Simulation summary

compound & symmetry & functional & result \\
\hline
Zn3Pt4Ti2 & C2/m, monoclinic & r2SCAN & absorption of a small sphere in water (400 to 700 nm) 11 μm²/μm³; absorption of a small sphere in water (700 to 1350 nm) 4.1 μm²/μm³ \\
Fe8V & I4/mmm, tetragonal & r2SCAN & states at the Fermi level per eV per atom of its element (V 3d) 0.36; states at the Fermi level per eV per atom of its element (Fe 3d) 0.48 \\
CrGdCl6 & C2, monoclinic & r²SCAN+U+rVV10 & net magnetic moment 0.50 μB/atom \\
Ca4PdAg3 & P4/mmm & r2SCAN & states at the Fermi level per eV per atom of its element (Ca 3d) 0.64; states at the Fermi level per eV per atom of its element (Pd 4d) 0.073; states at the Fermi level per eV per atom of its element (Ag 4d) 0.027 \\
InCoAgF6 & P-31c, trigonal & r²SCAN+U & gap slope with pressure -95.7 meV/GPa; computed gap slope with log volume 3.92 eV; computed least direct gap slope with log volume 3.99 eV; log moment slope with log volume 0.00; hydrostatic bulk modulus 41.0 GPa \\
Ir2ScSiB & I4mm, tetragonal & r2SCAN & states at Fermi level with spin-orbit coupling 0.26 per eV per atom; cohesive energy with spin-orbit coupling 6.44 eV/atom \\
YScMgCo & P4mm & r2SCAN & plasma frequency 3.35 eV; rms Fermi velocity 5.59 ×10⁵ m/s; resistivity times mean free path 25.6 ×10⁻¹⁶ Ω m²; lowest plasma frequency 2.41 eV; highest plasma frequency 3.73 eV; resistivity times mean free path along best axis 20.6 ×10⁻¹⁶ Ω m² \\
PtPbO2 & Imma, orthorhombic & r2SCAN & bulk modulus 104 GPa \\
AuRb3S2 & R-3c, rhombohedral & r²SCAN+rVV10 shifted to the HSE06 gap & refractive index at 589 nm (across c) 1.86; refractive index at 589 nm (along c) 2.19 \\
WCs2SCl5 & I4mm, tetragonal & r²SCAN+U+rVV10 & formation energy -1.57 eV/atom \\
Zr3Hf2CaN6 & C2/m, monoclinic & r2SCAN & elastic constant (C11) 509 GPa; elastic constant (C12) 104 GPa; elastic constant (C13) 108 GPa; elastic constant (C22) 463 GPa; elastic constant (C23) 160 GPa; elastic constant (C33) 437 GPa \\
RhNb4Ti4 & I4/mmm, tetragonal & r2SCAN & interband ε2 (0.5 eV) 123; interband ε2 (0.75 eV) 82; interband ε2 (1 eV) 51; interband ε2 (1.25 eV) 41; interband ε2 (1.5 eV) 39; interband ε2 (2 eV) 26 \\